Q: What does r2SCAN meta-GGA give for KLi₃PbO₄ (potassium lithium lead oxide) (P1̄)?
A: The electron Fröhlich coupling constant is 2.01, the electron-polaron binding energy E_b is 121 meV, the e⁻ polaron eff. mass is 0.78 m0 and the mean longitudinal optical phonon energy is 59 meV.

Q: What does HSE06+SOC give for monoclinic CoSb2 (P21/c)?
A: The undoped thermopower S at room temperature with relaxation time inversely proportional to the DOS is 48 uV/K, the undoped thermopower S at 600 K with relaxation time inversely proportional to the DOS is 51 uV/K and the undoped thermopower S at 900 K with relaxation time inversely proportional to the DOS is 41 uV/K.

Q: What does r2SCAN meta-GGA give for La₁₅GdO₂₄ (lanthanum gadolinium oxide) (C2) (for T = 600 K)?
A: The κ_ph is 3.2 W m-1 K-1, the lattice thermal conductivity without isotope scattering is 3.2 W m-1 K-1, the phonon thermal conductivity κ_ph in grains of size 100 nm is 2.4 W m-1 K-1, the thermal diffusivity α (lattice only) is 1.5 mm²/s, the C_V is 2.19 MJ/(m³ K) and the anharmonic phonon line width in % of frequency (heat-capacity-weighted average) is 5.2.

Q: What does HSE06+SOC give for holes in BaLa₂Ti₃O₁₀ (barium lanthanum titanium oxide) (Cmcm)?
A: The Seebeck coefficient S at room temperature and doping concentration 1e+18 cm⁻³ is 687 uV/K, the Seebeck coefficient S at room temperature and doping concentration 1e+19 cm⁻³ is 489 uV/K, the Seebeck coefficient S at room temperature and doping concentration 1e+20 cm⁻³ is 294 uV/K and the Seebeck coefficient S at room temperature and doping concentration 1e+21 cm⁻³ is 126 uV/K.

Q: What does r²SCAN+SOC give for electrons in CaTi2O5 (C2)?
A: The maximum power factor per unit relaxation time (PF/τ) at room temperature is 5.5 ×10¹⁰ W/(m K² s), the maximum power factor per unit relaxation time (PF/τ) at 600 K is 14 ×10¹⁰ W/(m K² s) and the maximum power factor per unit relaxation time (PF/τ) at 900 K is 22 ×10¹⁰ W/(m K² s).

Task: estimate the r2SCAN meta-GGA result for LuB₂C₂ (P4/mbm).
Answer: shortest B–C distance 1.51 Å and shortest Lu–C distance 2.63 Å

Q: What does r²SCAN+SOC give for electron carriers in KNaNdTaO₅ (P4/nmm)?
A: The maximum power factor per unit relaxation time (PF/τ) at room temperature is 4.3 ×10¹⁰ W/(m K² s), the maximum power factor per unit relaxation time (PF/τ) at 600 K is 11 ×10¹⁰ W/(m K² s) and the maximum power factor per unit relaxation time (PF/τ) at 900 K is 18 ×10¹⁰ W/(m K² s).

Task: estimate the HSE06 hybrid DFT result for CaYMo₂O₈ (calcium yttrium molybdenum oxide) (I4̄).
Answer: electronic dielectric constant 4.27, optical index n 2.07, refractive index anisotropy (Δn) 0.011, reflectivity below the band gap 0.121 and α_el 18.9 Å³ per formula unit